r2SCAN+rVV10 predicts that the reaction Ru(tmm)(CO)3 → Ru(CO)3* + tmm* (Ru(tmm)(CO)3 = tricarbonyl(trimethylenemethane)ruthenium) at a full inhibitor layer of p-toluidine (bound by toluidine → C7H8N* + ½ H2; 4.0 per nm²) on bare Cu(111) slab (1.48 nm² of surface per supercell) (remark: not checked against measurements; a surface atom is drawn up, over an unknown barrier; from a constrained structure, not a true saddle; its electronic state is in doubt) has a transition-state level, with the zero of energy at the separated reactants of 3.67 eV, a ΔE‡ (from the adsorbed state) of 4.10 eV and an ETS(inhibited) − ETS(uninhibited), each at its best site of 4.21 eV.

optB88-vdW//r2SCAN+rVV10 gives the reaction O-H* + CCTBA → O-Co2(CO)6(C6H10·H)* (CCTBA = dicobalt hexacarbonyl tert-butylacetylene) on methyl-functionalized amorphous SiO₂ (model of SiOCH) with 2.8 Si-CH₃/nm² and 1.4 OH/nm² (1.45 nm² of surface per supercell) (remark: not checked against measurements; one patch of a glass that a learned potential made; the slab may have a lower form) a reaction energy to the adsorbed products, relative to the separated reactants of -0.06 eV.

transition-state theory on r2SCAN+rVV10 predicts that the reaction Ru(tmm)(CO)3 → C7H5O3Ru* + H* (by C-H scission, and then H2O leaves to the gas; Ru(tmm)(CO)3 = tricarbonyl(trimethylenemethane)ruthenium) at a full inhibitor layer of aniline (bound by aniline + OH* → C6H6N* + H2O; 3.6 per nm²) on wurtzite CoO(0001) with 5.7 bridging OH per nm² (a model of cobalt's native oxide) (1.40 nm² cell, gas at 10 Pa) (remark: not checked against measurements; an upper limit; from a constrained structure, not a true saddle; other bonds change too; with estimated vibrations) has a log10 of the rate constant of the reverse reaction in s⁻¹ at 250 °C of 11.2.

r2SCAN+rVV10 predicts that the reaction MoCl5 → MoCl4* + Cl* at a full inhibitor layer of bis(dimethylamino)dimethylsilane (bound by SiMe2(NMe2)2 + H* → SiC4H12N* + C2H7N; 2.0 per nm²), less one molecule per cell, on amorphous MoO₃ surface bearing 4.1 OH groups per square nanometer, a model of the native oxide on Mo metal (1.46 nm² of surface per supercell) (remark: one patch of a glass that a learned potential made; the reference layer relaxed to a lower form) has a d_short(Mo-O) of the reacting pairs at the TS of 1.87 Å, a longer of the two Mo-O distances involved in the reaction at the transition state of 1.92 Å, a d_short(Cl-Mo) of the reacting pairs at the TS of 2.53 Å and a longer of the two Cl-Mo distances involved in the reaction at the transition state of 3.10 Å.

transition-state theory on r2SCAN+rVV10 gives the reaction [C2H5O]* + MoCl5 → Cl* + [C2H5O]MoCl4 at a full inhibitor layer of ethanol (bound by EtOH + OH* → C2H5O* + H2O; 4.5 per nm²) on hydroxylated monoclinic ZrO₂ (-111) surface with a bridging OH density of 4.5 nm⁻² (1.33 nm² supercell, gas pressure 10 Pa) (remark: not checked against measurements; in the adsorbed product the ligand only bridges to the surface; with estimated vibrations) an Ea,des of the gaseous product at 400 °C (Arrhenius) of 1.31 eV, a log10(ν_des / s⁻¹) of the gaseous product at 400 °C of 19.3 and a log10 of the desorption rate constant of the gaseous product in s⁻¹ at 400 °C of 9.5.

rev-vdW-DF2//r2SCAN+rVV10 predicts that H2O adsorbed on a full inhibitor layer of butyltrihydroxysilane (bound by Si(nBu)(OH)3 + NH2* → SiC4H11O3* + NH3; 3.4 per nm²) on non-crystalline Si₃N₄ with 4.3 surface NH₂ and 4.3 surface NH per square nanometer (1.16 nm² of surface per supercell) (remark: r2SCAN+rVV10 missed its lab check on layers' densities and losses; one patch of a glass that a learned potential made; the slab has a lower form) has a molecular ΔE_ads (negative for binding) of -0.49 eV.

rev-vdW-DF2//r2SCAN+rVV10 predicts that the reaction [C4H7O]* + MoF6 → F* + [C4H7O]MoF5* at a full inhibitor layer of butanal (bound by butanal → C4H7O* + ½ H2; 5.9 per nm²) on bare Mo(110) slab (1.54 nm² of surface per supercell) (remark: not checked against measurements; other bonds change too) has a reaction energy to the adsorbed products, relative to the separated reactants of -0.34 eV.

transition-state theory on HSE06-D3(BJ)//r2SCAN+rVV10 gives the reaction O-H* + Ru(PhEt)(Et-chd) → O-Ru(PhEt)(Et-chd·H)* (Ru(PhEt)(Et-chd) = (1-ethyl-1,4-cyclohexadiene)(ethylbenzene)ruthenium) on a-Ta₂O₅ with an OH site density of 4.7 sites/nm² (1.27 nm² supercell, gas pressure 10 Pa) (remark: r2SCAN+rVV10 missed its lab check on sticking probabilities; a lower path may exist; a structure isn't fully relaxed; one patch of a glass that a learned potential made; the path runs on past a lower product; the product can fall back, so it assumes a further step that takes 1 s; the slab has a lower form) a log10 of the net rate per site in s⁻¹ at 150 °C, ignoring competing reactions of -9.5, a log10 of the net rate per site in s⁻¹ at 250 °C, ignoring competing reactions of -8.1, a log10 of the net rate per site in s⁻¹ at 350 °C, ignoring competing reactions of -8.8 and a log10 of the net rate per site in s⁻¹ at 450 °C, ignoring competing reactions of -9.8.

transition-state theory on r2SCAN+rVV10 predicts that the reaction WF6 → WF5* + F* at a full inhibitor layer of butanethiol (bound by BuSH → C4H9S* + ½ H2; 6.1 per nm²) on bare W(110) slab (1.48 nm² supercell, gas pressure 10 Pa) (remark: not checked against measurements; from a constrained structure, not a true saddle; its electronic state is in doubt; the adsorbed precursor is ionized, so this holds only at about one per cell; the inhibitors move aside, over an unknown barrier; the top may be a constrained point on the way into the layer; with estimated vibrations) has an Arrhenius activation energy at 400 °C, relative to the adsorbed state of 2.79 eV, a log10 of the frequency factor for reaction of the adsorbed molecule in s⁻¹ at 400 °C of 12.2 and a log10 of the rate constant from the adsorbed state in s⁻¹ at 400 °C of -8.7.

HSE06-D3(BJ)//r2SCAN+rVV10 predicts that the reaction O-H* + Hf(NO3)4 → O-Hf(NO3)3* + HNO3 at a full inhibitor layer of acetic acid (bound by AcOH + OH* → C2H3O2* + H2O; 6.7 per nm²), less one molecule per cell, on amorphous HfO2 with 6.7 OH per nm² (1.19 nm² cell) (remark: not checked against measurements; a surface atom is drawn up, over an unknown barrier; one patch of a glass that a learned potential made) has a reaction energy to the adsorbed products, relative to the separated reactants of -0.48 eV and a reaction energy from the separated reactants to the separated products of -0.18 eV.

r2SCAN+rVV10 predicts that the reaction Mo(CO)6 → Mo(CO)5* + CO* at a full inhibitor layer of bis(dimethylamino)dimethylsilane (bound by SiMe2(NMe2)2 → SiC4H12N* + C2H6N*; 1.1 per nm²), less one molecule per cell, on bare TiN(100) (1.78 nm² cell) (remark: not checked against measurements; its electronic state is in doubt) has a reaction energy to the adsorbed products, relative to the separated reactants of -2.19 eV.

transition-state theory on r2SCAN+rVV10 gives the reaction O-H* + Hf(NEtMe)4 → O-Hf(NEtMe)3* + HNEtMe (Hf(NEtMe)4 = tetrakis(ethylmethylamido)hafnium) on amorphous InGaZnO4 with 6.9 OH per nm² (2.33 nm² cell, gas at 10 Pa) (remark: this method missed its lab check on sticking probabilities; one patch of a glass that a learned potential made; other bonds change too; the slab has a lower form) a log10 of the rate constant of the reverse reaction in s⁻¹ at 250 °C of 7.1 and a log10 of the reaction probability per impingement at T = 250 °C of 0.0.

transition-state theory on ωB97M-V//r2SCAN+rVV10 gives tricarbonyl(2,3-dimethylbutadiene)ruthenium adsorbed on amorphous Al₂O₃ with 7.2 × 10¹⁴ F atoms/cm² (1.11 nm² supercell, gas pressure 10 Pa) (remark: not checked against measurements; one patch of a glass that a learned potential made; the slab has a lower form) a common logarithm of the fraction of sites occupied by the intact molecule at equilibrium at 250 °C, disregarding reactions of -4.3.

HSE06-D3(BJ)//r2SCAN+rVV10 predicts that the reaction Si-H* + Ru(tmm)(CO)3 → Si-Ru(CO)3(tmm·H)* (Ru(tmm)(CO)3 = tricarbonyl(trimethylenemethane)ruthenium) on (0001) face of 4H-SiC with a single hydrogen atom on every outermost silicon (0.98 nm² of surface per supercell) (remark: not checked against measurements; on the hexagonally stacked one of this polytype's two terraces) has a reaction energy to the adsorbed products, relative to the separated reactants of -0.28 eV.

transition-state theory on rev-vdW-DF2//r2SCAN+rVV10 gives the reaction Ru(PhEt)(Et-chd) → Ru(PhEt)* + Et-chd* (Ru(PhEt)(Et-chd) = (1-ethyl-1,4-cyclohexadiene)(ethylbenzene)ruthenium) at a full inhibitor layer of (dimethylamino)trimethylsilane (bound by SiMe3(NMe2) → SiC5H14N* + ½ H2; 1.9 per nm²) on bare Ru(0001) (1.57 nm² cell, gas at 10 Pa) (remark: not checked against measurements; from a constrained structure, not a true saddle; the inhibitors move aside, over an unknown barrier; with estimated vibrations) an Arrhenius activation energy at 250 °C, relative to the adsorbed state of 2.90 eV and a log10 of the rate constant from the adsorbed state in s⁻¹ at 250 °C of -12.9.

transition-state theory on rev-vdW-DF2//r2SCAN+rVV10 gives the reaction MoOF3* + H2 → MoHF3(OH)* on amorphous WO₃ with 4.1 OH per nm² (a model of tungsten's native oxide) on which MoOF₄ has reacted with a surface O-H* to give O-MoOF₃* and HF (1.46 nm² supercell, gas pressure 10 Pa) (remark: not checked against measurements; from a constrained structure, not a true saddle; one patch of a glass that a learned potential made; the precursor's own reaction is doubtful; with estimated vibrations) a log10 of the rate constant from the adsorbed state in s⁻¹ at 250 °C of -9.0.